4H-SiC, C$_\text{Si}$-O$_\text{C}$ associate, 4H polytype, charge +1, spin 1/2, on the hexagonal site of C and the quasi-cubic site of Si, about Cs symmetry, nucleus: C with 4 Si at 1.88 to 1.90 Å, 4.42 Å from the atom with the most spin by DFT-HSE06 => smallest-magnitude principal value of the ¹³C hyperfine tensor 15.7 MHz, middle principal component of the carbon-13 HFC tensor (ordered by magnitude) 15.8 MHz, ¹³C hyperfine principal value A$_{zz}$ (largest in magnitude) 20.9 MHz, core contribution to A$_{iso}$(¹³C) -1.42 MHz